DFT results

Task: estimate the transition-state theory with Eckart tunneling on PBE0-D3(BJ)//ωB97X-D3(BJ) result for the gas-phase silylation reaction In(CH₃)₃ + Si₂Cl₆ → In(SiCl₃)(CH₃)₂ + SiCl₃CH₃ (remark: not checked against measurements; a lower saddle may exist).
Answer: log10 of the bimolecular rate constant in cm³/(molecule·s) at 100 °C (high-pressure limit) -28.6, log10 of the bimolecular rate constant in cm³/(molecule·s) at 200 °C (high-pressure limit) -26.0, log10 of the bimolecular rate constant in cm³/(molecule·s) at 300 °C (high-pressure limit) -24.2 and log10 of the bimolecular rate constant in cm³/(molecule·s) at 400 °C (high-pressure limit) -23.0

Q: What does transition-state theory with Eckart tunneling on ωB97M-V//ωB97X-D3(BJ) give for the gas-phase protolysis SiH(CH3)3 + CH3C(O)OH → Si(CH3)3(OC(CH3)(O)) + H2 (remark: this method missed its lab check on rates)?
A: The log10 of the bimolecular rate constant in cm³/(molecule·s) at 100 °C (high-pressure limit) is -30.0, the log10 of the bimolecular rate constant in cm³/(molecule·s) at 200 °C (high-pressure limit) is -26.8, the log10 of the bimolecular rate constant in cm³/(molecule·s) at 300 °C (high-pressure limit) is -24.7 and the log10 of the bimolecular rate constant in cm³/(molecule·s) at 400 °C (high-pressure limit) is -23.1.

Q: What does transition-state theory with Eckart tunneling on ωB97M-V//ωB97X-D3(BJ) give for the insertion reaction MoBr₄ + SiF₂ → Mo(SiBrF₂)Br₃ in the gas phase (remark: this method missed its lab check on rates; in ωB97M-V at 300 °C it's limited by collisions, so only an upper bound; a lower saddle may exist; overstated, as the saddle lies below the reactants; may be far slower at low pressure)?
A: The log10 of the bimolecular rate constant in cm³/(molecule·s) at 100 °C (high-pressure limit) is -9.5, the log10 of the bimolecular rate constant in cm³/(molecule·s) at 200 °C (high-pressure limit) is -9.5, the log10 of the bimolecular rate constant in cm³/(molecule·s) at 300 °C (high-pressure limit) is -9.6 and the log10 of the bimolecular rate constant in cm³/(molecule·s) at 400 °C (high-pressure limit) is -9.9.

Q: What does transition-state theory with Eckart tunneling on PW6B95-D3(BJ)//ωB97X-D3(BJ) give for the gas-phase ligand exchange ScBr3 + SiCl4 → ScBr2Cl + SiBrCl3 (remark: not checked against measurements)?
A: The log10 of the bimolecular rate constant in cm³/(molecule·s) at 100 °C (high-pressure limit) is -20.1, the log10 of the bimolecular rate constant in cm³/(molecule·s) at 200 °C (high-pressure limit) is -19.0, the log10 of the bimolecular rate constant in cm³/(molecule·s) at 300 °C (high-pressure limit) is -18.2 and the log10 of the bimolecular rate constant in cm³/(molecule·s) at 400 °C (high-pressure limit) is -17.7.

Task: estimate the transition-state theory with Eckart tunneling on r2SCAN-D4//ωB97X-D3(BJ) result for the homogeneous gas-phase protolytic reaction between SiF₃OCH₃ and CH₃OH producing SiF₂(OCH₃)₂ and HF (remark: the same calculation in ωB97M-V missed its lab check on rates).
Answer: log10 of the bimolecular rate constant in cm³/(molecule·s) at 100 °C (high-pressure limit) -24.9, log10 of the bimolecular rate constant in cm³/(molecule·s) at 200 °C (high-pressure limit) -22.8, log10 of the bimolecular rate constant in cm³/(molecule·s) at 300 °C (high-pressure limit) -21.4 and log10 of the bimolecular rate constant in cm³/(molecule·s) at 400 °C (high-pressure limit) -20.4

Task: estimate the transition-state theory with Eckart tunneling on PW6B95-D3(BJ)//ωB97X-D3(BJ) result for the homogeneous gas-phase protolytic reaction between Ta(CH₃)₂(OH)Cl₂ and H₂O producing Ta(CH₃)(OH)₂Cl₂ and CH₄ (remark: the same calculation in ωB97M-V missed its lab check on rates).
Answer: log10 of the bimolecular rate constant in cm³/(molecule·s) at 100 °C (high-pressure limit) -18.9, log10 of the bimolecular rate constant in cm³/(molecule·s) at 200 °C (high-pressure limit) -17.9, log10 of the bimolecular rate constant in cm³/(molecule·s) at 300 °C (high-pressure limit) -17.2 and log10 of the bimolecular rate constant in cm³/(molecule·s) at 400 °C (high-pressure limit) -16.6

Q: What does transition-state theory with Eckart tunneling on PW6B95-D3(BJ)//ωB97X-D3(BJ) (ωB97X-V for some structures) give for the gas-phase ligand exchange Co(CH2CHCH2)(CO)3 + AlH(CH3)2 → CoH(CO)3 + Al(CH2CHCH2)(CH3)2 (remark: not checked against measurements)?
A: The log10 of the bimolecular rate constant in cm³/(molecule·s) at 100 °C (high-pressure limit) is -20.2, the log10 of the bimolecular rate constant in cm³/(molecule·s) at 200 °C (high-pressure limit) is -19.0, the log10 of the bimolecular rate constant in cm³/(molecule·s) at 300 °C (high-pressure limit) is -18.2 and the log10 of the bimolecular rate constant in cm³/(molecule·s) at 400 °C (high-pressure limit) is -17.6.

Task: estimate the transition-state theory with Eckart tunneling on PBE0-D3(BJ)//ωB97X-D3(BJ) result for the gas-phase addition MoO2(acac)2 + HI → MoO(acac)2(OH)I (acac: acetylacetonate) (remark: not checked against measurements; may be far slower at low pressure).
Answer: log10 of the bimolecular rate constant in cm³/(molecule·s) at 100 °C (high-pressure limit) -21.0, log10 of the bimolecular rate constant in cm³/(molecule·s) at 200 °C (high-pressure limit) -19.5, log10 of the bimolecular rate constant in cm³/(molecule·s) at 300 °C (high-pressure limit) -18.6 and log10 of the bimolecular rate constant in cm³/(molecule·s) at 400 °C (high-pressure limit) -17.9